MoSeTe [R3m]; PW91; effective mass of electrons 0.54 mₑ
tetragonal potassium hexachlorostannate, uniaxial [001] strain of +1.5%; GGA-PBE (remark: doubtful); mh* (harmonic average over directions) 1.904 mₑ
AlB3N3Sb [#44]; MS2; effective mass of electrons 0.55 mₑ
Fe9NiPtPd [Pm]; LDA (VWN); total magnetic moment per atom 2.07 Bohr magnetons per atom
N5Nb2TaZr2 [#44], uniaxial [100] strain of +1%; r²SCAN (remark: doubtful); E_strained − E_unstrained 0.988 meV/atom
Co3Fe [#221]; GGA-PBEsol; C44 147.3 GPa; largest local spin magnetic moment μ_spin 2.529 μB; νH 0.307; longitudinal acoustic velocity (polycrystalline average) 6.284 km/s; isotropic aggregate VS 3.318 km/s; Debye temperature ΘD from the average sound velocity 502.7 K
GeSiCSn [Pmm2]; GGA-PBE; lattice parameter a 3.196 Å; b-axis lattice constant 4.068 Å; cell parameter along the c axis 5.729 Å; calculated density 5.160 g/cc; average nearest-neighbor distance 2.129 Å
BiO6Sr2Ti [#123]; SevenNet-0 (machine-learned potential); bulk modulus K 125 GPa
C3Ta2Zr [#164]; DFT-LDA; density of states within about 0.2 eV of the Fermi energy 0.288 states/eV per atom
MoSSe [#187]; HSE06@PBE; computed direct band gap 1.425 eV
C2Hf3N2Zr3 [#6], under biaxial strain of +1.6% in the (010) plane; r²SCAN; density of states within about 0.2 eV of the Fermi energy 0.535 states/eV per atom; E_strained − E_unstrained 9.654 meV/atom; half-trace of the in-plane stress tensor (compression negative) 6.436 GPa
boron nitride (BN) [#216], under biaxial strain of -0.8% in the (001) plane; MACE-MPA-0+D3(BJ) (machine-learned potential); E_strained − E_unstrained 1.662 meV/atom; half-trace of the in-plane stress tensor (compression negative) -5.623 GPa
HfS5SeZr2 [#156]; PBE+D3(BJ); bulk modulus K 39 GPa
diamond (carbon), +1% biaxial (111) strain at constant perpendicular cell length; PET-OMat-S (machine-learned potential); wavenumber of the lowest-lying optical phonon at the Brillouin zone centre (negative if imaginary) 1216 cm-1
CuSn3O4 [P4mm]; GGA-PBE; density of states within about 0.2 eV of the Fermi energy 0.205 states/eV per atom
rocksalt silver chloride, +1.12% [110]/[001] shear strain; GGA-PBE; E_strained − E_unstrained 0.056 meV/atom; stress in shear 0.070 GPa